Calculated properties

YbIr2 in Fd-3m, Lu substituting for Yb, 1 in 8 | OFR2 (remark: doubtful: it includes the strain energy of another functional's geometry) | substitution energy -0.6 eV
orthorhombic zirconium molybdenum vanadium sulfide (ZrMo2VS8) in Imm2, substitutional W on the Mo site, 1 of 4 replaced | PBEsol (remark: doubtful: it includes the strain energy of another functional's geometry) | substitution energy 0.0 eV
JBW zeolite silicon dioxide, substitutional F on the O site (site 2 of 4), 1 of 24 replaced | PBEsol (remark: doubtful: the cell's symmetry or starting geometry may have kept it from a lower structure) | substitution energy 3.3 eV
LaY2Ga6 in P-31m, Al substituting for Ga, 1 in 18 | SG4 | substitution energy 0.4 eV
monoclinic InAl3N2P2 in Pm, substitutional Sn on the In site, 1 of 4 replaced | HSE06 (remark: doubtful: it includes the strain energy of another functional's geometry) | substitution energy 1.3 eV
orthorhombic calcium vanadium nitride (Ca3VN3) in Cmcm, substitutional Cd on the vanadium site, 1 of 4 replaced | HSE06 | substitution energy 5.1 eV
trigonal In3B3P5As in P3m1, substitutional Ga on the B site (next to 3 As and 1 P), 1 of 9 replaced | r2SCAN+SOC | substitution energy -1.4 eV
B20 NiSi in P213, Cu substituting for Ni, 1 in 16 | PBEsol | substitution energy 1.6 eV
trigonal HfPt3Se6Te2 in P3m1, substitutional Bi on the Se site (site 2 of 6), 1 of 18 replaced | BEEF-vdW (remark: doubtful: it includes the strain energy of another functional's geometry) | substitution energy 0.5 eV
tetragonal intermetallic Zr4FeNi in I422, substitutional Cu on the Ni site, 1 of 4 replaced | SevenNet-0 (machine-learned potential) | substitution energy 0.8 eV
Ca2AlGeAs in P-1, Pb substituting for As, 1 in 6 | HSE06 | substitution energy 2.6 eV
triclinic In3B2As4Sb in P1, substitutional Ge on the As site (site 2 of 4), 1 of 16 replaced | r2SCAN | substitution energy 1.2 eV
tetragonal gold thallium sulfide (AuTlS2) in P4/mbm, substitutional Ag on the Au site, 1 of 8 replaced | TM (remark: doubtful: it includes the strain energy of another functional's geometry) | substitution energy 0.5 eV
Co4Ga3Ge in P4/mmm, Fe substituting for Co (8-fold site), 1 in 16 | PBEsol | substitution energy 0.2 eV
CuSbSe in P213, As substituting for Sb, 1 in 8 | r2SCAN | substitution energy 0.1 eV
monoclinic In7GaAs5Sb3 in Pm, substitutional Ge on the As site (site 4 of 5), 1 of 10 replaced | r2SCAN+SOC (remark: doubtful: it includes the strain energy of another functional's geometry) | substitution energy 1.2 eV
Y4PdAg2Ga in R-3m, Cd substituting for Ga, 1 in 4 | MACE-MPA-0 (machine-learned potential) | substitution energy 0.6 eV
NaPt3O4 in Pm-3n, Pd substituting for Pt, 1 in 12 | HSE06 (remark: doubtful: it includes the strain energy of another functional's geometry) | substitution energy 0.1 eV
chalcopyrite silver indium diselenide, substitutional W on the In site, 1 of 8 replaced | PET-OMat-S+D3(BJ) (machine-learned potential) | substitution energy 3.0 eV
rhombohedral intermetallic Nb2V3Al in R-3m, substitutional W on the vanadium site, 1 of 12 replaced | LDA (remark: doubtful: it includes the strain energy of another functional's geometry) | substitution energy 0.0 eV
monoclinic ordered In0.75Ga0.25As in Cm, substitutional Al on the Ga site (site 1 of 2), 1 of 6 replaced | LDA (remark: doubtful: it includes the strain energy of another functional's geometry) | substitution energy -0.4 eV
PdAu2Sn3 in R-3c, Ag substituting for Pd, 1 in 4 | r2SCAN | substitution energy 1.1 eV
TaWS2Se2 in R3m, Te substituting for Se (next to 3 W), 1 in 8 | HSE06+D3(BJ) | substitution energy 0.8 eV
MgZnO2 in P3m1, Ag substituting for Mg (site 2 of 3), 1 in 9 | PBEsol | substitution energy 6.5 eV
cubic beryllium zinc telluride (BeZn3Te4) in P-43m, substitutional Cd on the Zn site, 1 of 12 replaced | r2SCAN | substitution energy 0.1 eV
orthorhombic intermetallic NbPt2 in Immm, substitutional Cd on the Nb site, 1 of 9 replaced | r2SCAN+rVV10 (remark: doubtful: it includes the strain energy of another functional's geometry) | substitution energy 2.3 eV
rhombohedral hafnium indium nitride (Hf2InN) in R-3m, substitutional S on the N site, 1 of 7 replaced | HSE06 (remark: doubtful: it includes the strain energy of another functional's geometry) | substitution energy 1.7 eV
Ta15Nb in Cmmm, Ti substituting for Ta (site 2 of 7), 1 in 45 | r2SCAN | substitution energy 0.2 eV
PdFeCl4 in I-4, Cr substituting for Fe, 1 in 4 | TM | substitution energy 0.0 eV
tetragonal intermetallic Pd5ZnBi in P4/mmm, substitutional P on the Bi site, 1 of 4 replaced | vdW-DF-C09 (remark: doubtful: it includes the strain energy of another functional's geometry) | substitution energy -0.1 eV
A15 Mo3Pt in Pm-3n, substitutional Cu on the Pt site, 1 of 8 replaced | r2SCAN+SOC | substitution energy 0.9 eV
trigonal titanium tantalum silicide (TiTaSi) in P31m, substitutional Sb on the Si site (6-fold site), 1 of 9 replaced | r2SCAN | substitution energy 2.1 eV